When tetragonal La$_{3}$Mg$_{4}$Sc (#123) is calculated with SevenNet-l3i5 (machine-learned potential), the formation energy is -0.09 eV per atom.
When monoclinic C$_{3}$H$_{3}$IN$_{2}$O$_{3}$ (#11) is calculated with DFT-LDA (remark: doubtful: it includes the strain energy of another functional's geometry), the formation energy is -0.26 eV per atom.
We ran PET-OMat-S (machine-learned potential) on hexagonal YNiIn (#189) and found that its formation energy is -0.52 eV per atom.
When Ag4TeSeS6 (P1) is calculated with DFT-LDA (remark: doubtful: it includes the strain energy of another functional's geometry), the formation energy is -0.03 eV per atom.
When trigonal Zr$_{3}$SSe$_{3}$Te$_{2}$ (#156) is calculated with rev-vdW-DF2, the formation energy is -1.28 eV per atom.
We ran WC on orthorhombic Re$_{2}$Ag (#69) and found that its formation energy is 0.46 eV per atom.
When triclinic Ag$_{2}$ZnGeSe$_{2}$Te$_{2}$ (#1) is calculated with r2SCAN meta-GGA (remark: doubtful: it includes the strain energy of another functional's geometry), the formation energy is -0.20 eV per atom.
We ran PET-MAD-S 1.6 (machine-learned potential) on Al8Ge (I4/mmm) and found that its formation energy is 0.07 eV per atom.
When Ta4TeS7 (R3m) is calculated with MS1 (remark: doubtful: it includes the strain energy of another functional's geometry), the formation energy is -0.92 eV per atom.
We ran r2SCAN meta-GGA on FeWS2Se2 (C2/m) (remark: doubtful: it includes the strain energy of another functional's geometry) and found that its formation energy is -0.38 eV per atom.
When triclinic C$_{5}$H$_{5}$N$_{3}$O (#2) is calculated with rVV10, the formation energy is -0.22 eV per atom.
We ran HSE06 hybrid DFT on trigonal Sn$_{2}$ZnSb$_{2}$ (#156) and found that its formation energy is 0.12 eV per atom.
We ran vdW-DF-cx on Ga2AlN2Sb (P63mc) (remark: doubtful: it includes the strain energy of another functional's geometry) and found that its formation energy is -0.36 eV per atom.
When tetragonal Ru$_{6}$CoSi$_{7}$ (#123) is calculated with MACE-MPA-0 (machine-learned potential), the formation energy is -0.60 eV per atom.
We ran rMS-RPBEl on trigonal TaW$_{3}$S$_{5}$Te$_{3}$ (#156) (remark: doubtful: it includes the strain energy of another functional's geometry) and found that its formation energy is -0.46 eV per atom.
When orthorhombic Fe$_{4}$Co$_{4}$PtNi (#38) is calculated with GGA-PBEsol, the formation energy is -0.01 eV per atom.